Simulation summary

Compound & Symmetry & System & Method & Remark & E_surf [J/m^2] & measured \\
\hline
InAl4P5 & R3m & (11-20) surface, 7.8 Å film & PBE+D3(BJ) & doubtful: it includes the strain energy of another functional's geometry & 1.05 & - \\
costibite CoSbS & Pmn21 & (010) surface, 9.6 Å film & DFT (r2SCAN) & doubtful: it includes the strain energy of another functional's geometry & 1.42 & - \\
HfNbO4(010) surface & Pmmn & t_film = 3.6 Å & DFT (LDA) & doubtful: it includes the strain energy of another functional's geometry & 1.16 & - \\
WSiC2 & P3m1 & (11-20) surface, 7.7 Å film & PET-OMAD-S (machine-learned potential) & - & 2.11 & - \\
C2TaV(110) surface & P4/mmm & t_film = 8.6 Å & DFT (LDA) & doubtful: it includes the strain energy of another functional's geometry & 1.78 & - \\
CY2 electride(11-20) surface & R-3m & t_film = 7.1 Å & SevenNet-l3i5 (machine-learned potential) & - & 1.00 & - \\
Pb6SeTe5(10-10) surface & P-3m1 & t_film = 7.8 Å & DFT (r2SCAN) & - & 0.36 & - \\
Co3MgO4(100) surface & C2/m & t_film = 9.5 Å & DFT (PBEsol) & not the ground state & 1.30 & - \\
MoPt2-type Ni2V(010) surface & - & t_film = 8.8 Å & revPBE & doubtful: it includes the strain energy of another functional's geometry & 2.67 & - \\
As2FePdSe2(100) surface & P21 & t_film = 5.8 Å & DFT (PBE) & doubtful: it includes the strain energy of another functional's geometry & 0.77 & - \\
CoFe(100) surface & Cmmm & t_film = 6.9 Å & SevenNet-0 (machine-learned potential) & - & 2.64 & - \\
Mo(111) surface & Im-3m & t_film = 4.6 Å & CHGNet 0.3.0 (machine-learned potential) & - & 2.48 & Mo (Im-3m): mean surface energy 1.96 J/m² (at melting point) \\
N2SiZn(11-20) surface & P3m1 & t_film = 6.1 Å & DFT (PBE) & - & 0.95 & - \\
Y2ScNbO7 & Cm & (010) surface, 4.8 Å film & SevenNet-l3i5 (machine-learned potential) & - & 1.26 & - \\
Hf2NP(11-20) surface & R-3m & t_film = 3.4 Å & DFT (PBE) & - & 1.38 & - \\
HgZnS2 & P3m1 & (11-20) surface, 3.9 Å film & PET-OMat-S (machine-learned potential) & - & 0.15 & - \\
rutile TiO2 & P42/mnm & (001) surface, 7.3 Å film & DFT (PBEsol) & doubtful: it includes the strain energy of another functional's geometry & 1.79 & TiO2 (rutile, P42/mnm): mean surface energy 2.2 J/m² (calorimetry) \\
NbWGe2Si2 & Amm2 & (010) surface, 9.4 Å film & DFT (PBE) & - & 1.87 & - \\
orthorhombic-I HfO2 & Pbca & (001) surface, 5.0 Å film & DFT (PBE) & - & 1.62 & - \\
HfTiN2 & P4/mmm & (110) surface, 4.4 Å film & DFT (LDA) & doubtful: it includes the strain energy of another functional's geometry & 1.95 & - \\
hexagonal NW(11-20) surface & P-6m2 & t_film = 7.1 Å & PET-MAD-S 1.6 (machine-learned potential) & - & 1.97 & - \\
S2Zn(001) surface & Pa-3 & t_film = 12.0 Å & PW91 & - & 0.30 & - \\
HfZrO4 & P21 & (100) surface, 15.3 Å film & SevenNet-l3i5 (machine-learned potential) & - & 1.48 & - \\
BiLiMg(110) surface & F-43m & t_film = 7.0 Å & DFT (PBE) & doubtful: the cells may differ in a second way, such as a distortion that only some of them made, so their differences needn't come from the stated change & 0.40 & - \\
PbSb2O6-type CaSb2O6 & P-31m & (11-20) surface, 5.3 Å film & MACE-MPA-0 (machine-learned potential) & - & 1.19 & - \\
B2 ScRu & Pm-3m & (110) surface, 11.2 Å film & LDA (VWN) & doubtful: it includes the strain energy of another functional's geometry & 2.17 & - \\
rock-salt MgSe(001) surface & - & t_film = 13.6 Å & DFT (LDA) & - & 0.48 & - \\
cubic Mg2Sn(110) surface & - & t_film = 14.3 Å & PET-OMAD-S (machine-learned potential) & - & 0.65 & - \\
AgMgTiTl(110) surface & F-43m & t_film = 4.8 Å & DFT (r2SCAN) & - & 0.83 & - \\
Si-II(001) surface & - & t_film = 10.5 Å & DFT (PBEsol) & - & 1.00 & Si (Fd-3m): surface energy 1.23 J/m² ({111} implied) \\
Fe3Mn(11-20) surface & P-6m2 & t_film = 4.9 Å & PW91 & doubtful: it includes the strain energy of another functional's geometry & 3.94 & - \\
COTi2(11-20) surface & R-3m & t_film = 6.0 Å & DFT (LDA) & - & 3.24 & - \\